DFT results

With DFT-LDA, we obtain for neutral zirconium on the iridium site in CaZrIr2 (space group P4/mmm) (calculated in a cell of 32 atoms) a near-Fermi-level density of states (DOS, window half-width ≈ 0.4 eV) of 0.530 states/eV per atom. With SOGGA11, we obtain for a hafnium-for-antimony substitution in Ba3NiSb2O9 (space group P-3m1) (1/4 substitution) (remark: doubtful: the moment doesn't fit the electron count, so bands are partly filled on this k-mesh) a cell spin magnetic moment of 2.105 Bohr magnetons and a highest spin moment of any atom of 1.649 Bohr magnetons. With r2SCAN+rVV10, we obtain for a neutral aluminum vacancy defect (site 2 of 3) in NbRu5NiAl5 (space group I-4m2) (24-site supercell, all Δμ = 0 relative to the elemental phases) an energy of formation of 4.25 eV. With DFT (r2SCAN), we obtain for As substituting for Bi in La7Bi2SbN2 (space group I4/mmm) (1 in 4) a substitutional energy of -0.25 eV. With optB88-vdW, we obtain for a neutral tantalum vacancy defect in CaTaGe (space group P4/nmm) (calculated in a cell of 24 atoms) a near-Fermi-level density of states (DOS, window half-width ≈ 0.4 eV) of 0.699 states/eV per atom. With DFT (PBEsol), we obtain for the (100) face of SmNi2Sb2 (space group P4/nmm) (4.4 Å slab) (remark: not the ground state) a computed band gap Eg of 0.00 eV. With RS-DDH, we obtain for a neutral Al vacancy (site 4 of 4) in InGaAl4P6 (space group P3m1) (48-atom cell) (remark: doubtful: the moment doesn't fit the electron count, so bands are partly filled on this k-mesh) a computed widest DOS gap near the Fermi level EF of 0.872 eV, a computed occupied-unoccupied gap of 0.000 eV, a cell spin magnetic moment of 1.5 Bohr magnetons and a highest spin moment of any atom of 0.291 Bohr magnetons. With optB88-vdW, we obtain for a chromium-for-zirconium substitution in rock-salt ZrN (Cr doping level: 12.5%) a near-Fermi-level density of states (DOS, window half-width ≈ 0.4 eV) of 0.418 states/eV per atom, a spin polarization P close to the Fermi level of -6.30 %, a cell spin magnetic moment of 0.990 Bohr magnetons and a highest spin moment of any atom of 1.485 Bohr magnetons. With DFT (r2SCAN), we obtain for the (110) surface of Sc4Rh3Cu (space group P4/mmm) (6.7 Å film) a computed band gap Eg of 0.00 eV. With HSEsol, we obtain for a magnesium-for-tin substitution in BaAg2GaSn (space group P4/nmm) (Mg doping level: 25%) (remark: doubtful) a near-Fermi-level density of states (DOS, window half-width ≈ 0.4 eV) of 0.395 states/eV per atom. Calculations on Pd2Au5AgHg (space group Cm) with SOGGA yield a near-Fermi-level density of states (DOS, window half-width ≈ 0.4 eV) of 0.343 states/eV per atom and an excess enthalpy over a mechanical mixture of C2/m Pd2Au5Ag2 and C2/m Pd2Au5Hg2 of 1.531 meV atom⁻¹. With DFT-LDA, we obtain for a (110) film of PtZnIn (about 11 Å thick, with Ga for the outermost In) (remark: doubtful) a near-Fermi-level density of states (DOS, window half-width ≈ 0.2 eV) of 0.449 states/eV per atom. Calculations on the (10-10) face of Ti2CSb (space group P6_3/mmc) (13.9 Å slab) with r2SCAN+SOC yield a near-Fermi-level density of states (DOS, window half-width ≈ 0.2 eV) of 0.763 states/eV per atom. Calculations on neutral antimony on the silicon site in Ni9SiSb2 (space group P4/mmm) (calculated in a cell of 48 atoms) with r2SCAN-L yield a near-Fermi-level density of states (DOS, window half-width ≈ 0.4 eV) of 0.707 states/eV per atom. Calculations on the (11-20) face of La2PtPd (space group R-3m) (4.2 Å slab) with HISS yield a near-Fermi-level density of states (DOS, window half-width ≈ 0.2 eV) of 0.789 states/eV per atom. With hybrid DFT (HSE06), we obtain for the (001) face of GdRu4Sn6 (space group I-42m) (9.8 Å slab) a computed band gap Eg of 0.00 eV. Calculations on the (11-20) face of HfTaGaC (space group P-3m1) (7.9 Å slab) with DFT (PBEsol) yield a near-Fermi-level density of states (DOS, window half-width ≈ 0.2 eV) of 0.589 states/eV per atom. With DFT (r2SCAN), we obtain for La3Cu (space group Pnma) a formation enthalpy of -0.07 eV/atom. Calculations on LaPd4Al2 (space group I4/mmm) with PET-OMat-S (machine-learned potential) yield a formation enthalpy of -0.85 eV/atom. Calculations on the (10-10) face of Y3Pd2Zn (space group P-3m1) (12.8 Å slab) with r2SCAN+rVV10 yield a surface energy of 1.35 J/m². With MACE-MPA-0 (machine-learned potential), we obtain for MgPtGa3 (space group I4mm) a formation enthalpy of -0.42 eV/atom. Calculations on the (100) surface of Ga5PAs4 (space group Imm2) (6.0 Å film) with DFT-LDA (remark: doubtful: it includes the strain energy of another functional's geometry) yield a surface energy of 0.88 J/m². With MVS, we obtain for Hf substituting for Mo in Mo3Ir (space group Pm-3n) (4.17% Hf) (remark: doubtful) a near-Fermi-level density of states (DOS, window half-width ≈ 0.4 eV) of 1.060 states/eV per atom. With HSE12s, we obtain for the (11-20) surface of Cs2KI3 (space group P-3m1) (10.5 Å film) (remark: doubtful: it includes the strain energy of another functional's geometry) a surface energy of 0.14 J/m². With r2SCAN+D3(BJ)-ATM, we obtain for Ca5Au2 (space group C2/c) a near-Fermi-level density of states (DOS, window half-width ≈ 0.4 eV) of 0.777 states/eV per atom. Calculations on a magnesium-for-manganese substitution in MnFe2Cd (space group P4/mmm) (1/8 substitution) with DFT (r2SCAN) yield a unit-cell parameter a of 3.824 angstrom, a lattice parameter c of 4.054 angstrom, an average distance from the dopant site to its 12 nearest neighbors of 2.800 angstrom and a ΔV_atom/V_atom of 0.877 %. With PET-MAD-S 1.6+D3(BJ) (machine-learned potential), we obtain for the (100) face of BaS3 (space group Aea2) (10.3 Å slab) a surface energy of 0.39 J/m². With rev-vdW-DF2, we obtain for a neutral gallium vacancy defect in Hf6CuGa2 (space group P-62m) (27-site supercell, all Δμ = 0 relative to the elemental phases) (remark: doubtful: it includes the strain energy of another functional's geometry) an energy of formation of 3.15 eV. Calculations on Ta substituting for Ti in TiMnCu4Ga2 (space group P4/mmm) (1 in 4) with BEEF-vdW yield a near-Fermi-level density of states (DOS, window half-width ≈ 0.4 eV) of 0.375 states/eV per atom, a spin polarization P close to the Fermi level of 5.28 %, a cell spin magnetic moment of 15.64 Bohr magnetons and a highest spin moment of any atom of 3.557 Bohr magnetons. With OFR2, we obtain for Ba2Ir2SnSi (space group P4mm) a near-Fermi-level density of states (DOS, window half-width ≈ 0.4 eV) of 0.578 states/eV per atom. With hybrid DFT (HSE06), we obtain for the (010) face of Ag2SiSeTe2 (space group Cmc2_1) (11.1 Å slab) a computed minimum direct energy gap of 1.640 eV. With DFT (PBEsol), we obtain for Y3NbRu4 (space group P4/mmm) a near-Fermi-level density of states (DOS, window half-width ≈ 0.4 eV) of 0.563 states/eV per atom.